DFT results

Task: estimate the PBEsol on rescaled r2SCAN geometries result for a pair of substitutional manganese (replacing molybdenum) and interstitial oxygen atoms in cubic molybdenum (Mo) (space group Im-3m, no. 229) (108-site cell, 1.88 Å separation, no common host neighbours, O with 5 Mo neighbours) (remark: not checked against measurements; the functionals find different magnetic states).
Answer: binding energy E_b (positive values indicate an attractive interaction) 0.946 eV

Q: What does RPBE on rescaled r2SCAN geometries give for a pair of substitutional tungsten (replacing aluminum) and interstitial oxygen atoms in cubic aluminum (Al) (space group Fm-3m, no. 225) (cell with 108 lattice sites, defect–defect distance 3.44 Å, 2 bridging host atoms, O 4-fold coordinated to Al) (remark: not checked against measurements; may not be converged with the k-mesh)?
A: The binding energy E_b (positive values indicate an attractive interaction) is -0.001 eV.